Calculated properties

With r²SCAN, we obtain for hexagonal Zr4InSbN2 (space group P-6m2) a L* (CIELAB colour) of 79, a redness (a*) of -1, a CIELAB yellow-blue coordinate b* of 2 and a chroma C* of 2.

Calculations on Y3Cu4Ge2 (space group P-62m) with r²SCAN yield a V/N of 18 Å3/atom.

Calculations on Ba2Ga3Ge (space group Fmmm) with r²SCAN yield an E_f of -0.6 eV/atom.

Calculations on tetragonal La2MnPd3As4 (space group P-4m2) with r²SCAN yield a V/N of 20 Å3/atom.